Formula	Space group	Method	Calculated E_g [eV]
Cu2GaBSe4	I-4	DFT-HSE06	2.11